{"compound": "Ta", "space_group": "Im-3m", "system": "random substitution of tantalum by nickel, concentration of 12.0 per 100 host sites", "method": "PBEsol", "typical nearest-neighbour Ni–Ni separation [Å]": 3.15, "typical nearest-neighbor distance from Ni to Ta [Å]": 2.68, "typical nearest-neighbour Ta–Ta separation [Å]": 2.76}